According to PBEsol, ordered AgBr0.75I0.25 (I-42m) has an effective mass of electrons of 0.17 m_0.